Computed values

compound; symmetry; method; remark; spin wave stiffness [meV Å²]; exchange stiffness [pJ/m]
CaBiOsO₆; P3̄1c, no. 163; r²SCAN; -; 893; 2.9
CaAg2RhF8; P2/m; r²SCAN; -; 191; 0.46
V3Sb2; C2/m; r²SCAN; -; 730; 6.0
TlAg₂SrF₈; P2/m, no. 10; r²SCAN; -; 110; 0.25
RbCr₂HfO₈; C2/m, no. 12; r²SCAN; -; 396; 0.75
V5CrMn4; P4/mmm; r²SCAN; may be wrong, to judge by measurements; 14300; 54
Cr2S2BrCl; Pmm2; r2SCAN+rVV10; -; 43; 0.82